Simulation summary

C15H14ClN (Cc) by HSE06 → computed band gap Eg 3.40 eV
La2Pd3ZnAs4 (P-4m2) by r2SCAN → abs. cross section per particle volume (small sphere in water, 400–700 nm) 15 μm²/μm³, abs. cross section per particle volume (small sphere in water, 700–1350 nm) 7.6 μm²/μm³
ZrCoSn (Pnma) by r2SCAN → magnitude of the spin contribution to the cobalt magnetic moment in the presence of SOC 0.92 Bohr magnetons
Na3LiCoTeO6 (C2) by r2SCAN+U → effective hole mass parallel to b 6.0 m0, a-axis hole mass mh,a 9.6 m0